{"formula": "bixbyite In2O3", "sg": "Ia-3", "case": "defect pair of a N dopant on an O site and a N dopant on an O site, Q = +2, S = 1, ~C2", "xc": "HSE", "net unpaired spin on all indium atoms combined [electrons]": 0.14, "net unpaired spin on all nitrogen atoms combined [electrons]": 1.67, "net unpaired spin on all oxygen atoms combined [electrons]": 0.18}